First-principles data

| formula | case | functional | remark | E_b (positive = bound) vs. 2 isolated interstitial F atoms 3.8 Å into a-SiO2, E_F at the VBM of a-InGaZnO4 [eV] |
|---|---|---|---|---|
| O vacancy decorated with 2 F atoms near the amorphous SiO2/amorphous InGaZnO4 interface | distance from interface 1 into the amorphous SiO2: 0.3 Å | r²SCAN | one site in one model; a nearby site is lower; a lower state of another sort isn't counted; includes a wider rearrangement of the stack; not checked against measurements | 3.90 |